First-principles data

formula & system & theory & remark & distance from the attacked Y to the leaving O [Å] & distance from the attacked Y to the molecule's N [Å] & distance from the molecule's N to the transferred H [Å] & distance from the leaving O to the transferred H [Å] \\
\hline
Y$_2$Si$_2$O$_7$ glass & reaction Y-O + NH3 → Y-NH2 + H-O of one molecule with one Y-O bond, at one 2.26 Å bond picked for a low transition state and for a low product, with the attacked Y bonded to 8 O, and the leaving O to 1 Si and 2 Y at angles of 98° and 141° to the bond, in the product & r²SCAN+rVV10 & a learned potential made the glass; other bonds change too; the attacked bond doesn't fully break & 2.53 & 2.29 & 3.29 & 0.99 \\